Computed values

At the rev-vdW-DF2 level, Ga6Al2N7P (P3m1) shows a density of states within about 0.4 eV of the Fermi energy of 0.051 states/eV per atom.
According to PBEsol, a neutral Pd-site vacancy in InPdPtY (P6₃mc, #186) (32 atoms per supercell) has a density of states within about 0.4 eV of the Fermi energy of 0.549 states/eV per atom.
At the r²SCAN+rVV10 level, Mo₃TiSe₂Te₆ (P3m1, #156) shows a density of states within about 0.4 eV of the Fermi energy of 0.235 states/eV per atom.
At the r²SCAN+D3(BJ) level, Ge on the Si site in ZnSrSi (P6₃/mmc, #194) (1 out of 8) shows a density of states within about 0.4 eV of the Fermi energy of 0.216 states/eV per atom.
According to rVV10, Mo₃TiN₄ (P6₃/mmc, #194) has a density of states within about 0.4 eV of the Fermi energy of 0.458 states/eV per atom.
According to PBEsol, Mg4IrZn (I4/m) has a density of states within about 0.4 eV of the Fermi energy of 0.430 states/eV per atom.
At the PBEsol level, V2Co2Zn (P4/mbm) shows a density of states within about 0.4 eV of the Fermi energy of 0.794 states/eV per atom.
At the optB88-vdW level, Si on the Ge site in Ni₄La₂GeP₃ (P4̄m2, #115) (1 out of 4) shows a density of states within about 0.4 eV of the Fermi energy of 0.550 states/eV per atom.
At the PBEsol level, Nb₂TiGe₂ (P4/mbm, #127) shows a density of states within about 0.4 eV of the Fermi energy of 0.434 states/eV per atom.
At the HSE12s level, a neutral Si-site vacancy (9-fold site) in Ni₆HfSi₄ (P6̄m2, #187) (33 atoms per supercell) (remark: doubtful: the average over energy may be far from the value at the Fermi level itself, and can even change the other way) shows a density of states within about 0.4 eV of the Fermi energy of 0.362 states/eV per atom.
At the r²SCAN+SOC level, a neutral Ti-site vacancy in Nb₆Ta₂Ti (C2/m, #12) (36 atoms per supercell) shows a density of states within about 0.4 eV of the Fermi energy of 1.319 states/eV per atom.
At the PBEsol level, a neutral Mg-on-Ni antisite in MgCu4Sn-type Ni₄PrMg (24 atoms per supercell) shows a density of states within about 0.4 eV of the Fermi energy of 1.657 states/eV per atom, a spin polarisation of the electronic states near the Fermi level of 66.69 %, a total spin moment per cell of 5.897 μB and a maximum atom-resolved spin moment of 1.679 μB.
According to AM05, CoRuSc₄ (I422, #97) has a density of states within about 0.4 eV of the Fermi energy of 1.042 states/eV per atom.
According to HSEsol, a neutral Ir-site vacancy (next to 12 Ir) in RhIr₇ (Fm3̄m, #225) (32 atoms per supercell) has a density of states within about 0.4 eV of the Fermi energy of 0.734 states/eV per atom.
According to HSE06, Zn₂PdMg₅ (Fmmm, #69) has a density of states within about 0.4 eV of the Fermi energy of 0.275 states/eV per atom.
At the PBEsol level, a neutral N-site vacancy (site 2 of 2) in InSc₄N₃ (P6₃/mmc, #194) (48 atoms per supercell) shows a density of states within about 0.4 eV of the Fermi energy of 0.316 states/eV per atom.